Simulation summary

Hf<sub>2</sub>Au<sub>3</sub>KO<sub>6</sub> [C2/m, no. 12]
functional: r2SCAN
net spin moment: 0.0 μB per atom

Cd<sub>3</sub>O<sub>2</sub>H<sub>2</sub>Br<sub>2</sub>Cl<sub>2</sub> [R-3m, no. 166]
functional: HSE06+D3
net spin moment: 0.0 μB per atom

Ta3Mo2Ni4 [I4/mmm]
functional: r2SCAN
net spin moment: 0.0 μB per atom

Hf<sub>2</sub>Te [C2/m, no. 12]
functional: r2SCAN
net spin moment: 0.0 μB per atom

W2Pt2C [P63/mmc]
functional: r2SCAN
net spin moment: 0.0 μB per atom

Cd<sub>3</sub>MgTe<sub>4</sub> [P-43m, no. 215]
functional: r²SCAN+rVV10
net spin moment: 0.0 μB per atom

Ba5Ru2O9I2 [R3m]
functional: r²SCAN+rVV10
net spin moment: 0.0 μB per atom

Al<sub>3</sub>Fe<sub>2</sub>La [P6/mmm, no. 191]
functional: r2SCAN
remark: the magnetic order is undecided
net spin moment: 0.9 μB per atom